{"compound": "ordered Cd₀.₅Zn₀.₅O", "space_group": "P3m1", "system": "-0.75% isotropic strain within the (0001) plane", "method": "PET-OMAD-S (machine-learned potential)", "energy relative to the unstrained cell [meV/atom]": 0.731, "mean in-plane stress, positive in tension [GPa]": -1.115}
{"compound": "MgBaNa₂PNO₈", "space_group": "P3", "system": "under uniaxial strain of +3.6% in the [112̄0] direction, other dimensions fixed", "method": "PET-OMAD-S (machine-learned potential)", "energy relative to the unstrained cell [meV/atom]": 6.642, "uniaxial stress, positive in tension [GPa]": 4.789}
{"compound": "GeSi3C3Sn", "space_group": "P3m1", "system": "+1.5% biaxial strain in the (10-10) plane", "method": "CHGNet 0.3.0 (machine-learned potential)", "energy relative to the unstrained cell [meV/atom]": 3.747, "mean in-plane stress, positive in tension [GPa]": 2.702}
{"compound": "silicon(IV) sulfide", "space_group": "P2₁/c", "system": "+0.5% isotropic strain within the (100) plane", "method": "revPBE+D3(BJ)", "energy relative to the unstrained cell [meV/atom]": 0.303, "mean in-plane stress, positive in tension [GPa]": 0.458}
{"compound": "indium gallium aluminum nitride (In₃GaAl₂N₆)", "space_group": "P3m1", "system": "+0.75% [11̄00] uniaxial strain", "method": "PET-MAD-S 1.6+D3(BJ) (machine-learned potential)", "energy relative to the unstrained cell [meV/atom]": 0.445, "uniaxial stress, positive in tension [GPa]": 1.545}
{"compound": "ilmenite sodium metaantimonate", "system": "-0.5% isotropic strain within the (0001) plane", "method": "PET-OMat-S (machine-learned potential)", "energy relative to the unstrained cell [meV/atom]": 0.564, "mean in-plane stress, positive in tension [GPa]": -1.340}
{"compound": "ordered GeS₀.₅Te₀.₅", "space_group": "Cm", "system": "biaxially strained by -3% in the (100) plane, cell otherwise fixed", "method": "PBEsol", "energy relative to the unstrained cell [meV/atom]": 18.10, "mean in-plane stress, positive in tension [GPa]": -4.533}
{"compound": "ordered Ta₀.₅Nb₀.₅N", "space_group": "P3̄m1", "system": "+0.75% [11̄00]/[0001] shear strain", "method": "MACE-MPA-0 (machine-learned potential)", "energy relative to the unstrained cell [meV/atom]": 0.299, "shear stress [GPa]": 1.184}
{"compound": "BiSb₃Se₂Te₄", "space_group": "R3m", "system": "+1% isotropic strain within the (0001) plane", "method": "PBE+D3(BJ)", "energy relative to the unstrained cell [meV/atom]": 1.367, "mean in-plane stress, positive in tension [GPa]": 0.718}
{"compound": "CoAg2Cu", "space_group": "R3m", "system": "-3% uniaxial strain along [0001], other dimensions held", "method": "PET-OMat-S (machine-learned potential)", "energy relative to the unstrained cell [meV/atom]": 8.095, "uniaxial stress, positive in tension [GPa]": -6.120}
{"compound": "ordered In₀.₈Al₀.₂P₀.₄Sb₀.₆", "space_group": "Imm2", "system": "-0.5% isotropic strain within the (001) plane", "method": "r2SCAN", "energy relative to the unstrained cell [meV/atom]": 0.364, "mean in-plane stress, positive in tension [GPa]": -0.390}
{"compound": "ordered Rb₃Ga₀.₅Al₀.₅O₃", "space_group": "Cm", "system": "-2.4% isotropic strain within the (001) plane", "method": "PBE", "energy relative to the unstrained cell [meV/atom]": 3.427, "mean in-plane stress, positive in tension [GPa]": -1.022}
{"compound": "ordered In₀.₅Al₀.₂₅Ga₀.₂₅As₀.₂₅Sb₀.₇₅", "space_group": "Amm2", "system": "+3.6% [001]/[010] shear strain", "method": "MACE-MPA-0 (machine-learned potential)", "energy relative to the unstrained cell [meV/atom]": 3.661, "shear stress [GPa]": 1.034}
{"compound": "cobalt nickel silicide (CoNi₂Si₆)", "space_group": "I4/mmm", "system": "-0.5% isotropic strain within the (110) plane", "method": "SevenNet-l3i5 (machine-learned potential)", "energy relative to the unstrained cell [meV/atom]": 0.195, "mean in-plane stress, positive in tension [GPa]": -0.469}
{"compound": "ordered Zn₀.₅Cd₀.₅SnO₃", "space_group": "R3", "system": "+1.2% [0001] uniaxial strain", "method": "PET-MAD-S 1.6+D3(BJ) (machine-learned potential)", "energy relative to the unstrained cell [meV/atom]": 0.843, "uniaxial stress, positive in tension [GPa]": 1.834}
{"compound": "InGaS2", "space_group": "P63mc", "system": "+3% biaxial strain in the (0001) plane, other dimensions held", "method": "PET-MAD-S 1.6+D3(BJ) (machine-learned potential)", "energy relative to the unstrained cell [meV/atom]": 15.25, "mean in-plane stress, positive in tension [GPa]": 3.169}